DFT results

With hybrid DFT (HSE06), we obtain for orthorhombic YNi4Si (#65) (remark: without LO-TO splitting) a highest zone-center phonon frequency of 384 cm⁻¹. Calculations on B3 AlP (+3% biaxial strain in the (111) plane, other dimensions held) with DFT (PBEsol) (remark: without LO-TO splitting) yield a highest zone-center phonon frequency of 412 cm⁻¹. Measurements on unstrained AlP (zincblende, F-43m) find a zone-centre TO phonon of 54.5 meV, or 440 cm⁻¹. With DFT (PBEsol), we obtain for Sr2CrO2Cl2 (I4/mmm) (on the lattice of Sr2CoO2Cl2) (remark: without LO-TO splitting) a highest zone-center phonon frequency of 555 cm⁻¹. With DFT (PBEsol), we obtain for CsCl-type NiAl (+3% shear strain between [110] and [001]) (remark: without LO-TO splitting) a highest zone-center phonon frequency of 325 cm⁻¹.